Calculated properties

According to r²SCAN, Cu3NiCa3 in C2/m has an average QTAIM charge of Ca of 1.31 e, an average QTAIM charge of Ni of -0.88 e and an average QTAIM charge of Cu of -1.02 e. At the r²SCAN level, Ag7SnSe6 in R3 shows an average QTAIM charge of Ag of 0.33 e, an average QTAIM charge of Sn of 1.31 e and an average QTAIM charge of Se of -0.60 e. At the r2SCAN+rVV10 level, U2PaCs3As6 in C2/m shows an average QTAIM charge of Cs of 0.73 e, an average QTAIM charge of Pa of 1.90 e, an average QTAIM charge of U of 1.75 e and an average QTAIM charge of As of -1.26 e. At the r²SCAN level, Sn2Zr5Ge2 in Cmce shows an average QTAIM charge of Zr of 1.27 e, an average QTAIM charge of Sn of -1.49 e and an average QTAIM charge of Ge of -1.67 e. According to r²SCAN, Ru2SnGe in P4/mmm has an average QTAIM charge of Ru of -0.49 e, an average QTAIM charge of Sn of 0.64 e and an average QTAIM charge of Ge of 0.34 e. According to r2SCAN+rVV10, niobium tetratelluride in P4/mcc has an average QTAIM charge of Nb of 1.24 e and an average QTAIM charge of Te of -0.31 e. According to r²SCAN, PtPbLi4O6 in C2 has an average QTAIM charge of Li of 0.91 e, an average QTAIM charge of Pb of 2.02 e, an average QTAIM charge of Pt of 1.53 e and an average QTAIM charge of O of -1.20 e. According to r2SCAN+rVV10, ThI3Cl in C2/m has an average QTAIM charge of Th of 2.33 e, an average QTAIM charge of I of -0.55 e and an average QTAIM charge of Cl of -0.69 e. According to r²SCAN, Au7MgSr2 in P-4m2 has an average QTAIM charge of Sr of 1.47 e, an average QTAIM charge of Mg of 1.59 e and an average QTAIM charge of Au of -0.65 e. According to r2SCAN+rVV10, FrHTe in Amm2 has an average QTAIM charge of Fr of 0.77 e, an average QTAIM charge of H of -0.02 e and an average QTAIM charge of Te of -0.75 e. According to r²SCAN, BaLaNi2 in Amm2 has an average QTAIM charge of Ba of 1.00 e, an average QTAIM charge of La of 1.07 e and an average QTAIM charge of Ni of -1.03 e. At the r²SCAN level, Ga7Ba2Si in P-4m2 shows an average QTAIM charge of Ba of 1.23 e, an average QTAIM charge of Ga of -0.27 e and an average QTAIM charge of Si of -0.53 e.